DFT results

With PBEsol+SOC, we obtain for Sc3ZnAl3Si2 in P-62m a density of states within about 0.2 eV of the Fermi level of 0.537 states/eV per atom.

Calculations on WZrS3Se in P3m1 with rVV10 yield a density of states within about 0.2 eV of the Fermi level of 0.305 states/eV per atom, a shear modulus (Hill average) of 29.88 GPa, a Young's modulus (Hill average) of 72.77 GPa, an elastic constant C11 of 134.7 GPa, an elastic constant C12 of 23.71 GPa and an elastic constant C13 of 14.25 GPa.

Calculations on NiRuNbMg in F-43m with LAK yield a density of states within about 0.2 eV of the Fermi level of 0.829 states/eV per atom and a mean Fermi velocity of 3.243 10⁵ m/s.

Calculations on CdAg2Ce in Fm-3m (on the lattice of CeAg2In) with DFT (r2SCAN) yield a density of states within about 0.2 eV of the Fermi level of 0.995 states/eV per atom, a mean Fermi velocity of 3.683 10⁵ m/s, a spin polarisation near the Fermi level of 9.02 % and a largest spin moment on one atom of 1.053 μB.

With SCAN+rVV10, we obtain for PtTaSe3Te in Cm (-3.6% biaxial strain in the (100) plane) (remark: doubtful: the average over energy may be far from the value at the Fermi level itself, and can even change the other way) a density of states within about 0.2 eV of the Fermi level of 0.560 states/eV per atom.

Calculations on CsCl-type LiPd in Pm-3m with BEEF-vdW yield a density of states within about 0.2 eV of the Fermi level of 0.283 states/eV per atom and a mean Fermi velocity of 8.649 10⁵ m/s.

Calculations on YLaS2 in R-3m with DFT (r2SCAN) yield a density of states within about 0.2 eV of the Fermi level of 0.496 states/eV per atom, a mean Fermi velocity of 6.436 10⁵ m/s, a Drude plasma energy (mean over directions) of 5.598 eV, a Drude plasma energy (in the basal plane) of 5.539 eV, a Drude plasma energy (along c) of 5.714 eV and a resistivity times mean free path, ρλ (mean over directions) of 12.49 10⁻¹⁶ Ω m².

Calculations on LaSc3 in Cmmm with DFT (PBEsol) yield a density of states within about 0.2 eV of the Fermi level of 1.380 states/eV per atom, a shear modulus (Hill average) of 30.27 GPa, a Young's modulus (Hill average) of 74.43 GPa, a Drude plasma energy (mean over directions) of 3.188 eV, a resistivity times mean free path, ρλ (mean over directions) of 13.39 10⁻¹⁶ Ω m² and a Poisson's ratio (Hill average) of 0.229.

Calculations on Au3Cr in Pm-3m with vdW-DF2 yield a density of states within about 0.2 eV of the Fermi level of 0.319 states/eV per atom, a mean Fermi velocity of 8.101 10⁵ m/s, a spin polarisation near the Fermi level of -21.68 %, a shear modulus (Hill average) of 22.59 GPa, a Young's modulus (Hill average) of 62.54 GPa and an elastic constant C11 of 111.0 GPa.

With DFT (r2SCAN), we obtain for AgZrCd in P63/mmc a density of states within about 0.2 eV of the Fermi level of 0.431 states/eV per atom, a Drude plasma energy (mean over directions) of 4.331 eV, a Drude plasma energy (in the basal plane) of 2.366 eV, a Drude plasma energy (along c) of 6.714 eV, a resistivity times mean free path, ρλ (mean over directions) of 15.57 10⁻¹⁶ Ω m² and a resistivity times mean free path, ρλ (in the basal plane) of 39.61 10⁻¹⁶ Ω m².

Calculations on B2 ScZn in Pm-3m with r²SCAN+SOC yield a density of states within about 0.2 eV of the Fermi level of 0.766 states/eV per atom.

Calculations on InScHf in P4/nmm with r²SCAN+SOC yield a density of states within about 0.2 eV of the Fermi level of 0.857 states/eV per atom.